Relaxed structures from a DFT study of HCOO adsorbed on Mo(110) precovered with 3.6 PF3 per nm²

They can include metastable forms and reference structures, such as a clean host or a free molecule. Learned potentials proposed many of the starting structures, and made any amorphous part.

A slab (CF12HMo64O2P4), relaxed in rev-vdW-DF2 with the first 32 atoms held:
84
Lattice="10.9074 0 0 -3.6358 10.2836 0 0 0 22.5" pbc="T T F"
Mo 0 0 6
Mo 2.727 0 6
Mo 5.454 0 6
Mo 8.181 0 6
Mo -0.909 2.571 6
Mo 1.818 2.571 6
Mo 4.545 2.571 6
Mo 7.272 2.571 6
Mo -1.818 5.142 6
Mo 0.909 5.142 6
Mo 3.636 5.142 6
Mo 6.363 5.142 6
Mo -2.727 7.713 6
Mo 0 7.713 6
Mo 2.727 7.713 6
Mo 5.454 7.713 6
Mo 0.909 1.285 8.226
Mo 3.636 1.285 8.226
Mo 6.363 1.285 8.226
Mo 9.089 1.285 8.226
Mo 0 3.856 8.226
Mo 2.727 3.856 8.226
Mo 5.454 3.856 8.226
Mo 8.181 3.856 8.226
Mo -0.909 6.427 8.226
Mo 1.818 6.427 8.226
Mo 4.545 6.427 8.226
Mo 7.272 6.427 8.226
Mo -1.818 8.998 8.226
Mo 0.909 8.998 8.226
Mo 3.636 8.998 8.226
Mo 6.363 8.998 8.226
Mo 1.807 2.559 10.406
Mo -1.811 5.142 10.403
Mo 0.034 7.727 10.448
Mo 5.454 7.743 10.444
Mo 7.253 10.265 10.432
Mo 8.179 0.027 10.451
Mo 4.537 2.559 10.478
Mo 7.241 2.565 10.473
Mo 9.993 2.577 10.485
Mo 0.911 5.136 10.487
Mo 3.639 5.14 10.492
Mo 6.357 5.146 10.493
Mo -2.714 7.708 10.473
Mo 2.728 7.691 10.46
Mo -0.907 10.279 10.487
Mo 1.827 10.282 10.486
Mo 3.66 1.249 12.624
Mo 0.905 1.289 12.627
Mo 9.101 1.265 12.611
Mo -0.048 3.82 12.609
Mo 2.712 3.793 12.584
Mo -0.876 6.415 12.645
Mo 4.595 6.509 12.64
Mo 7.302 6.465 12.587
Mo -1.81 8.99 12.602
Mo 0.928 8.96 12.622
Mo 6.37 9.025 12.586
Mo 6.361 1.319 12.653
Mo 8.125 3.84 12.662
Mo 5.457 3.928 12.718
Mo 1.824 6.419 12.695
Mo 3.639 8.985 12.668
O 2.488 5.097 14.279
O 4.825 5.196 14.338
C 3.674 4.484 14.544
P 7.786 3.051 14.829
P 1.579 1.204 14.859
P -0.979 6.515 15
P 3.473 8.899 15.032
F 6.599 1.926 15.109
F 3.202 1.174 15.153
H 3.675 3.866 15.451
F 8.888 2.247 15.664
F 1.239 0.007 15.843
F -2.351 6.806 15.752
F 3.445 7.51 15.8
F -0.103 7.575 15.795
F 2.224 9.53 15.788
F 1.3 2.382 15.888
F -0.569 5.244 15.864
F 4.6 9.582 15.913
F 7.338 3.988 16.032

A slab (CF12HMo64O2P4), relaxed in rev-vdW-DF2 with the first 32 atoms held:
84
Lattice="10.9074 0 0 -3.6358 10.2836 0 0 0 22.5" pbc="T T F"
Mo 0 0 6
Mo 2.727 0 6
Mo 5.454 0 6
Mo 8.181 0 6
Mo -0.909 2.571 6
Mo 1.818 2.571 6
Mo 4.545 2.571 6
Mo 7.272 2.571 6
Mo -1.818 5.142 6
Mo 0.909 5.142 6
Mo 3.636 5.142 6
Mo 6.363 5.142 6
Mo -2.727 7.713 6
Mo 0 7.713 6
Mo 2.727 7.713 6
Mo 5.454 7.713 6
Mo 0.909 1.285 8.226
Mo 3.636 1.285 8.226
Mo 6.363 1.285 8.226
Mo 9.089 1.285 8.226
Mo 0 3.856 8.226
Mo 2.727 3.856 8.226
Mo 5.454 3.856 8.226
Mo 8.181 3.856 8.226
Mo -0.909 6.427 8.226
Mo 1.818 6.427 8.226
Mo 4.545 6.427 8.226
Mo 7.272 6.427 8.226
Mo -1.818 8.998 8.226
Mo 0.909 8.998 8.226
Mo 3.636 8.998 8.226
Mo 6.363 8.998 8.226
Mo 1.808 2.558 10.404
Mo -1.81 5.147 10.394
Mo 5.455 7.743 10.447
Mo 7.249 10.265 10.438
Mo 8.186 0.026 10.454
Mo 4.539 2.558 10.473
Mo 7.242 2.563 10.473
Mo 9.991 2.577 10.491
Mo 0.909 5.134 10.488
Mo 3.645 5.135 10.491
Mo 6.358 5.144 10.489
Mo -2.715 7.71 10.47
Mo 0.03 7.722 10.459
Mo 2.717 7.697 10.451
Mo -0.902 10.276 10.489
Mo 1.827 10.28 10.484
Mo 0.913 1.299 12.616
Mo 3.665 1.256 12.625
Mo 6.336 1.32 12.618
Mo 9.085 1.272 12.635
Mo -0.038 3.842 12.601
Mo 2.73 3.797 12.585
Mo 8.152 3.893 12.641
Mo 4.592 6.507 12.615
Mo 7.311 6.463 12.587
Mo -1.826 8.998 12.596
Mo 6.383 9.014 12.595
Mo 5.453 3.902 12.75
Mo 1.839 6.414 12.677
Mo -0.854 6.468 12.671
Mo 0.935 8.957 12.669
Mo 3.638 9.008 12.653
O 2.538 5.099 14.271
O 4.871 5.222 14.342
C 3.728 4.501 14.545
P 1.5 1.332 14.876
P 8.3 3.284 14.891
P -0.463 7.19 14.863
P 3.968 8.937 14.987
F 0.449 8.553 15.114
F 3.088 1.22 15.255
F 8.966 1.836 15.253
H 3.73 3.883 15.452
F 5.453 9.009 15.576
F 1.241 2.603 15.801
F 7.007 3.06 15.794
F -1.632 7.646 15.842
F 3.485 7.693 15.844
F 1.014 0.245 15.917
F 0.321 6.331 15.943
F 3.348 10.057 15.926
F 9.128 4.103 15.966

A slab (CF12HMo64O2P4), relaxed in rev-vdW-DF2 with the first 32 atoms held:
84
Lattice="10.9074 0 0 -3.6358 10.2836 0 0 0 22.5" pbc="T T F"
Mo 0 0 6
Mo 2.727 0 6
Mo 5.454 0 6
Mo 8.181 0 6
Mo -0.909 2.571 6
Mo 1.818 2.571 6
Mo 4.545 2.571 6
Mo 7.272 2.571 6
Mo -1.818 5.142 6
Mo 0.909 5.142 6
Mo 3.636 5.142 6
Mo 6.363 5.142 6
Mo -2.727 7.713 6
Mo 0 7.713 6
Mo 2.727 7.713 6
Mo 5.454 7.713 6
Mo 0.909 1.285 8.226
Mo 3.636 1.285 8.226
Mo 6.363 1.285 8.226
Mo 9.089 1.285 8.226
Mo 0 3.856 8.226
Mo 2.727 3.856 8.226
Mo 5.454 3.856 8.226
Mo 8.181 3.856 8.226
Mo -0.909 6.427 8.226
Mo 1.818 6.427 8.226
Mo 4.545 6.427 8.226
Mo 7.272 6.427 8.226
Mo -1.818 8.998 8.226
Mo 0.909 8.998 8.226
Mo 3.636 8.998 8.226
Mo 6.363 8.998 8.226
Mo 2.717 0.001 10.422
Mo -0.893 2.575 10.431
Mo 3.628 5.115 10.448
Mo 0.929 5.154 10.435
Mo 2.716 7.685 10.431
Mo 0.008 0.004 10.478
Mo 8.172 0.001 10.494
Mo 1.827 2.565 10.489
Mo 4.569 2.583 10.452
Mo 7.279 2.565 10.485
Mo -1.818 5.146 10.481
Mo 6.362 5.143 10.463
Mo -0.018 7.722 10.479
Mo 5.459 7.733 10.463
Mo 8.156 7.709 10.463
Mo 1.814 10.273 10.488
Mo 3.65 1.258 12.628
Mo 9.184 1.323 12.582
Mo 0.013 3.845 12.627
Mo 5.483 3.826 12.605
Mo 8.152 3.933 12.607
Mo 4.493 6.309 12.633
Mo -0.871 6.447 12.608
Mo 1.796 6.433 12.579
Mo 0.899 8.973 12.621
Mo 3.558 8.961 12.626
Mo 0.889 1.277 12.652
Mo 6.422 1.352 12.719
Mo 2.73 3.853 12.654
Mo 7.255 6.453 12.654
Mo -1.901 8.969 12.682
Mo 6.318 9.003 12.69
O 7.853 1.164 14.301
O 4.879 9.208 14.298
C 3.915 10.135 14.548
P 4.055 5.615 14.818
P -2.381 8.19 14.832
P 3.829 0.942 14.947
P -0.696 3.804 14.853
F 7.573 6.829 15.026
F 8.594 3.92 15.119
F 2.999 4.37 15.098
F 0.727 9.824 15.531
H 3.343 9.958 15.468
F 4.815 1.85 15.807
F -0.494 2.545 15.797
F 5.169 5.039 15.801
F 2.578 1.06 15.918
F -0.287 4.901 15.918
F 3.384 6.582 15.894
F -1.278 7.676 15.858
F 7.705 9.037 15.901

A slab (CF12HMo64O2P4), relaxed in rev-vdW-DF2 with the first 32 atoms held:
84
Lattice="10.9074 0 0 -3.6358 10.2836 0 0 0 22.5" pbc="T T F"
Mo 0 0 6
Mo 2.727 0 6
Mo 5.454 0 6
Mo 8.181 0 6
Mo -0.909 2.571 6
Mo 1.818 2.571 6
Mo 4.545 2.571 6
Mo 7.272 2.571 6
Mo -1.818 5.142 6
Mo 0.909 5.142 6
Mo 3.636 5.142 6
Mo 6.363 5.142 6
Mo -2.727 7.713 6
Mo 0 7.713 6
Mo 2.727 7.713 6
Mo 5.454 7.713 6
Mo 0.909 1.285 8.226
Mo 3.636 1.285 8.226
Mo 6.363 1.285 8.226
Mo 9.089 1.285 8.226
Mo 0 3.856 8.226
Mo 2.727 3.856 8.226
Mo 5.454 3.856 8.226
Mo 8.181 3.856 8.226
Mo -0.909 6.427 8.226
Mo 1.818 6.427 8.226
Mo 4.545 6.427 8.226
Mo 7.272 6.427 8.226
Mo -1.818 8.998 8.226
Mo 0.909 8.998 8.226
Mo 3.636 8.998 8.226
Mo 6.363 8.998 8.226
Mo 1.806 2.563 10.406
Mo -1.8 5.154 10.424
Mo 5.453 7.748 10.446
Mo 7.259 10.26 10.437
Mo 5.471 0.009 10.456
Mo 8.188 0.021 10.463
Mo 4.532 2.561 10.471
Mo 7.242 2.569 10.463
Mo 9.991 2.576 10.49
Mo 0.91 5.132 10.485
Mo 3.64 5.132 10.486
Mo 6.364 5.137 10.486
Mo -2.719 7.713 10.472
Mo 0.011 7.698 10.466
Mo 2.708 7.701 10.454
Mo -0.9 10.274 10.494
Mo 0.923 1.297 12.622
Mo 3.657 1.26 12.61
Mo 6.329 1.297 12.61
Mo 9.071 1.289 12.607
Mo -0.053 3.839 12.599
Mo 2.731 3.805 12.591
Mo -0.902 6.402 12.641
Mo 4.587 6.508 12.592
Mo 7.315 6.454 12.564
Mo -1.814 9.014 12.616
Mo 6.405 9.016 12.621
Mo 8.138 3.849 12.664
Mo 5.442 3.911 12.742
Mo 1.848 6.421 12.682
Mo 0.898 8.907 12.725
Mo 3.638 9.017 12.663
O 2.538 5.123 14.281
O 4.873 5.247 14.331
C 3.732 4.525 14.546
P 0.116 8.216 14.809
P 1.157 1.655 14.934
P 4.367 8.934 14.886
P 7.891 3.575 14.987
F -0.526 6.686 15.017
F 5.988 8.89 15.134
H 3.743 3.91 15.454
F 2.606 1.577 15.62
F 6.544 2.943 15.587
F 0.781 3.079 15.56
F -1.102 8.906 15.598
F 8.873 2.678 15.857
F 7.929 4.853 15.926
F 4.032 7.752 15.883
F 4.101 10.119 15.906
F 0.402 0.775 16.006
F 1.061 8.107 16.084

A slab (CF12HMo64O2P4), relaxed in rev-vdW-DF2 with the first 32 atoms held:
84
Lattice="10.9074 0 0 -3.6358 10.2836 0 0 0 22.5" pbc="T T F"
Mo 0 0 6
Mo 2.727 0 6
Mo 5.454 0 6
Mo 8.181 0 6
Mo -0.909 2.571 6
Mo 1.818 2.571 6
Mo 4.545 2.571 6
Mo 7.272 2.571 6
Mo -1.818 5.142 6
Mo 0.909 5.142 6
Mo 3.636 5.142 6
Mo 6.363 5.142 6
Mo -2.727 7.713 6
Mo 0 7.713 6
Mo 2.727 7.713 6
Mo 5.454 7.713 6
Mo 0.909 1.285 8.226
Mo 3.636 1.285 8.226
Mo 6.363 1.285 8.226
Mo 9.089 1.285 8.226
Mo 0 3.856 8.226
Mo 2.727 3.856 8.226
Mo 5.454 3.856 8.226
Mo 8.181 3.856 8.226
Mo -0.909 6.427 8.226
Mo 1.818 6.427 8.226
Mo 4.545 6.427 8.226
Mo 7.272 6.427 8.226
Mo -1.818 8.998 8.226
Mo 0.909 8.998 8.226
Mo 3.636 8.998 8.226
Mo 6.363 8.998 8.226
Mo 1.807 2.56 10.406
Mo -1.811 5.141 10.403
Mo 0.034 7.727 10.448
Mo 5.455 7.743 10.443
Mo 7.254 10.265 10.432
Mo 8.179 0.027 10.451
Mo 4.538 2.559 10.478
Mo 7.241 2.565 10.473
Mo 9.993 2.577 10.486
Mo 0.911 5.137 10.487
Mo 3.639 5.14 10.492
Mo 6.357 5.146 10.493
Mo -2.714 7.708 10.473
Mo 2.728 7.691 10.46
Mo -0.907 10.279 10.487
Mo 1.827 10.282 10.485
Mo 3.66 1.249 12.624
Mo 0.904 1.288 12.628
Mo 9.101 1.265 12.612
Mo -0.047 3.82 12.609
Mo 2.711 3.793 12.584
Mo -0.877 6.414 12.645
Mo 4.595 6.509 12.64
Mo 7.302 6.465 12.588
Mo -1.809 8.988 12.602
Mo 0.928 8.959 12.621
Mo 6.369 9.026 12.586
Mo 6.361 1.319 12.653
Mo 8.124 3.84 12.663
Mo 5.457 3.929 12.718
Mo 1.824 6.419 12.694
Mo 3.639 8.984 12.667
O 2.485 5.095 14.279
O 4.822 5.196 14.339
C 3.672 4.483 14.544
P 7.778 3.047 14.828
P 1.585 1.196 14.857
P -0.976 6.49 15.001
P 3.454 8.9 15.03
F 3.211 1.174 15.145
F 6.595 1.915 15.101
H 3.673 3.865 15.451
F 8.88 2.247 15.666
F -2.347 6.768 15.758
F -0.103 7.545 15.804
F 3.436 7.512 15.799
F 2.19 9.518 15.772
F -2.378 10.275 15.835
F 1.305 2.366 15.894
F -0.559 5.212 15.851
F 4.564 9.599 15.92
F 7.319 3.978 16.03
